DFT results

We ran HSE06 on Sn2As2Te5 (space group No. 164) and found that its calculated energy gap is 0.29 eV. When Li4Dy3TmS8 (space group No. 166) is calculated with HSE06 (remark: 4f levels left out), the calculated energy gap is 2.85 eV. When Zr2B (space group R3m) is calculated with r2SCAN, the calculated energy gap is 0.00 eV. We ran HSE06 on MoCr7 (space group No. 166) and found that its calculated energy gap is 0.00 eV.